cubic Ba<sub>2</sub>Sb (No. 225) by LDA (remark: without LO-TO splitting) → highest-frequency Γ mode without LO–TO splitting 112 cm^-1
tetragonal BeCd<sub>3</sub>O<sub>4</sub> (No. 121) by MACE-MPA-0 (machine-learned potential) (remark: without LO-TO splitting) → highest-frequency Γ mode without LO–TO splitting 570 cm^-1
Cs2RbNi3H9 (R-3m) by PBEsol (remark: without LO-TO splitting) → highest-frequency Γ mode without LO–TO splitting 1495 cm^-1
cubic Pb<sub>5</sub>Rh<sub>4</sub>Sn<sub>3</sub> (No. 215), +2.4% uniaxial deformation along [110], cell otherwise fixed by SevenNet-l3i5 (machine-learned potential) (remark: without LO-TO splitting) → highest-frequency Γ mode without LO–TO splitting 121 cm^-1
hexagonal Ag<sub>2</sub>CdPt (No. 187) by PBEsol (remark: without LO-TO splitting) → highest-frequency Γ mode without LO–TO splitting 180 cm^-1
hexagonal GaPtZr (No. 194), ε_[11-20] = +0.75%, uniaxial by PET-MAD-S 1.6 (machine-learned potential) (remark: without LO-TO splitting) → highest-frequency Γ mode without LO–TO splitting 255 cm^-1
TlGaSSe (C2/m), +3% uniaxial strain along [100], other dimensions held by r2SCAN+rVV10 (remark: without LO-TO splitting) → highest-frequency Γ mode without LO–TO splitting 294 cm^-1
trigonal Cd<sub>2</sub>MgSeTe<sub>2</sub> (No. 156) by r²SCAN (remark: without LO-TO splitting) → highest-frequency Γ mode without LO–TO splitting 293 cm^-1